Simulation summary

Crystal & Case & Functional & Remark & Lower limit of lg(r_TaN(100)/r_SiO2) at 150 °C & Lower limit of lg(r_TaN(100)/r_SiO2) at 250 °C & Lower limit of lg(r_TaN(100)/r_SiO2) at 350 °C & Upper limit of lg(R_TaN(100)/R_SiO2) at T = 150 °C & Upper limit of lg(R_TaN(100)/R_SiO2) at T = 250 °C & Upper limit of lg(R_TaN(100)/R_SiO2) at T = 350 °C \\
\hline
bare cubic TaN(100), distorted versus amorphous SiO2 with 4.1 OH per nm² & initial uptake of (benzene)(1,3-cyclohexadiene)ruthenium with no inhibitor, partial pressure of the precursor: 10 Pa & transition-state theory on r²SCAN+rVV10 (no better than guessing on published processes) & this method missed its lab check on sticking probabilities; first steps on ideal surfaces, not a film's selectivity; one patch of a glass that a learned potential made; the limits are for a further step that takes 1 s or no time; the slab has a lower form; this approach missed its lab check on selectivity; uptake on SiO2 may be too low; uptake on TaN(100) may be too high & 1.6 & 2.3 & 2.8 & 4.2 & 7.1 & 9.0 \\